Computed values

With DFT-PBEsol, we obtain for chalcopyrite CuAlS2 (I-42d) a heat of formation of -0.8 eV/atom.

With DFT-PBEsol, we obtain for Sr$_4$PbO$_6$ (R$\bar{3}$c) a heat of formation of -2.4 eV/atom.

With rSCAN, we obtain for CaZnP (C2/m) (remark: doubtful: it includes the strain energy of another functional's geometry) a heat of formation of -0.9 eV/atom.

Calculations on CeRuAsO (P4/nmm) with MACE-MPA-0 (machine-learned potential) yield a heat of formation of -1.9 eV/atom.

With DFT (r2SCAN), we obtain for scheelite-type LiBiF$_4$ a heat of formation of -2.8 eV/atom.

Calculations on Rh$_3$In$_2$S$_2$ shandite with DFT-PBEsol yield a heat of formation of -0.6 eV/atom.

With DFT (LDA), we obtain for ZrNi$_2$Si (P6$_3$/mmc) (remark: doubtful: it includes the strain energy of another functional's geometry) a heat of formation of -0.8 eV/atom.

With DFT (r2SCAN), we obtain for Mn2Fe3Co2 (C2/m) a heat of formation of 0.0 eV/atom.

With DFT (r2SCAN), we obtain for La$_5$As$_4$Bi (I4/mmm) a heat of formation of -1.7 eV/atom.

Calculations on In$_3$Au (Fm$\bar{3}$m) with rSCAN (remark: doubtful: it includes the strain energy of another functional's geometry) yield a heat of formation of 0.0 eV/atom.

With r²SCAN+SOC, we obtain for W$_2$Rh$_9$Zn (P4/mmm) a heat of formation of -0.3 eV/atom.

Calculations on Zr3Ta3Ir2 (R32) with DFT-PBEsol yield a heat of formation of -0.4 eV/atom.

Calculations on a sheet of Pt3S2TeSe3 with PET-MAD-S 1.6 (machine-learned potential) yield a heat of formation of -0.4 eV/atom.

Calculations on PtGeTe (P2$_1$3) with PET-OMat-S (machine-learned potential) yield a heat of formation of -0.5 eV/atom.

With DFT-PBEsol, we obtain for SrCaAl2O5 (Cm) a heat of formation of -3.1 eV/atom.

With DFT (r2SCAN), we obtain for IrGa2O6 (Pnnm) a heat of formation of -1.4 eV/atom.